Computed values

We ran HSE12s on monoclinic HfTi2Zn2Al2 intermetallic (C2/m) (remark: doubtful: it includes the strain energy of another functional's geometry) and found that its energy relative to the Cmmm ordering is -8.495 meV/atom.

We ran HSE06 on orthorhombic BaCa3S4 (barium calcium sulfide) (Cmmm) (ordered, space group P2/m) and found that its energy relative to the Cmmm ordering is 0.031 meV/atom.

When orthorhombic WAlO4 (tungsten aluminum oxide) (Imm2) is calculated with AM05 (remark: doubtful: it includes the strain energy of another functional's geometry), the energy relative to the Cmmm ordering is 59.73 meV/atom.

When orthorhombic Pb4SSeTe2 (Imma) (Imma chemical order, 46% hetero-pairs) is calculated with r2SCAN, the energy relative to the Cmmm ordering is -42.68 meV/atom.

When orthorhombic MgCd3O4 (magnesium cadmium oxide) (Cmmm) (ordered, space group Imma) is calculated with PBEsol, the energy relative to the Cmmm ordering is 0.000 meV/atom.

We ran PBEsol on orthorhombic Y4AsP2Sb (Imma) (Imma chemical order, 62% hetero-pairs) and found that its energy relative to the Cmmm ordering is 19.10 meV/atom.

When orthorhombic Pb2CdSnTe4 (lead cadmium tin telluride) (Imma) (Imma chemical order, 46% hetero-pairs) is calculated with PET-OMat-S (machine-learned potential), the energy relative to the Cmmm ordering is -11.53 meV/atom.

When CaSnBi2O8 (Immm) is calculated with PBEsol, the energy relative to the Cmmm ordering is 44.63 meV/atom.